At the DFT-r2SCAN level, monoclinic KNaSiO3 in C2/m, no. 12 shows an E_f of -2.47 eV/atom.

At the r2SCAN+rVV10 level, hexagonal NaBa7N2 in P-6m2, no. 187 shows an E_f of -0.37 eV/atom.

According to DFT-r2SCAN, K3ZnH5 in I4/mcm has an E_f of -0.32 eV/atom.

At the r2SCAN+U level, Cs2CoFe2O6 in I-42d shows an E_f of -1.56 eV/atom.

According to DFT-r2SCAN, WRe2B3 in P-62m has an E_f of -0.18 eV/atom.

According to r2SCAN+rVV10, monoclinic Tl3TmTeSe5 in Cm, no. 8 has an E_f of -0.76 eV/atom.

At the DFT-r2SCAN level, orthorhombic CaY2Ni2Si4 in Cmcm, no. 63 shows an E_f of -0.77 eV/atom.

At the DFT-r2SCAN level, orthorhombic U5Si2B4 in Immm, no. 71 shows an E_f of -0.37 eV/atom.